formula & symmetry & theory & result \\
\hline
HfNbSi₂ & Pmc2₁ & r2SCAN & smallest silicon–silicon separation d_min 2.41 Å; shortest Nb–Si distance 2.65 Å; shortest Hf–Si distance 2.66 Å \\
Pu₂Te₄O₁₁Cl₂ & P1̄ & r2SCAN & shortest Te–O distance 1.84 Å; shortest Pu–O distance 2.15 Å; shortest Te–Cl distance 2.79 Å \\
MgTiPd₄Zn₂ & P4/mmm & r2SCAN & shortest Pd–Zn distance 2.67 Å; shortest Ti–Pd distance 2.67 Å; shortest Mg–Pd distance 2.68 Å \\
Sr₂Au₄ZnGa₃ & P4̄m2 & r2SCAN & shortest Au–Ga distance 2.57 Å; shortest Au–Zn distance 2.62 Å; shortest Sr–Zn distance 3.44 Å \\
BaTiSi₂O₇ & C2 & r2SCAN & shortest Si–O distance 1.60 Å; shortest Ti–O distance 1.89 Å; shortest Ba–O distance 2.50 Å \\
WOI₂Br₂ & C2/m & r²SCAN+rVV10 & shortest W–O distance 1.89 Å; shortest W–Br distance 2.46 Å; shortest W–I distance 2.70 Å \\
LaScCu₂As₄ & P4mm & r2SCAN & shortest Cu–As distance 2.48 Å; smallest arsenic–arsenic separation d_min 2.75 Å; shortest Sc–As distance 2.90 Å; shortest La–As distance 3.03 Å \\
CaPuF₆ & R3̄m & r²SCAN+U & shortest Pu–F distance 2.16 Å; shortest Ca–F distance 2.25 Å \\